DFT results

Crystal; Case; Functional; Remark; Result
(2,4-dimethylpentadienyl)(ethylcyclopentadienyl)ruthenium adsorbed on amorphous SiO2 with 2.1 OSiMe3 and 2.1 OH per nm²; coverage 0.69 × 10¹⁴ cm⁻², molecular state; r2SCAN+rVV10; "distant slab atoms move, so it may depend on the cell's size; one small patch, and a learned potential made the glass; the surface is metastable, as it has a lower form"; "shortest non-bonded adsorbate Ru to surface H distance 2.75 angstrom; maximum change in Ru–C bond length upon adsorption -0.073 angstrom; maximum adsorption-induced C–C bond length change -0.013 angstrom"
(2,4-dimethylpentadienyl)(ethylcyclopentadienyl)ruthenium adsorbed on β-Si3N4(0001) with 6.0 NH2 and 6.0 NH per nm²; coverage 0.67 × 10¹⁴ cm⁻², molecular state; r2SCAN+rVV10; -; "shortest non-bonded adsorbate Ru to surface H distance 2.88 angstrom; maximum change in Ru–C bond length upon adsorption -0.038 angstrom; maximum adsorption-induced C–C bond length change -0.015 angstrom"
RuCp2 adsorbed on Si(111), with one H on each top Si atom; coverage 0.87 × 10¹⁴ cm⁻², molecular state; r2SCAN+rVV10; -; shortest non-bonded adsorbate Ru to surface H distance 3.14 angstrom
RuCp2 adsorbed on Si0.5Ge0.5(100), with OH on each dimer's Si and H on its Ge, on alternate sides of the row; coverage 0.82 × 10¹⁴ cm⁻², molecular state; r2SCAN+rVV10; one random arrangement of the alloy; "shortest non-bonded adsorbate Ru to surface H distance 2.59 angstrom; maximum change in Ru–C bond length upon adsorption 0.016 angstrom"
tricarbonyl(1,3-cyclohexadiene)ruthenium adsorbed on amorphous Si2N2O with 1.7 NH2, 3.4 OH and 3.4 NH per nm²; coverage 0.85 × 10¹⁴ cm⁻², molecular state; r2SCAN+rVV10; "one small patch, and a learned potential made the glass; the surface is metastable, as it has a lower form"; "shortest non-bonded adsorbate Ru to surface H distance 2.96 angstrom; maximum change in Ru–C bond length upon adsorption 0.012 angstrom"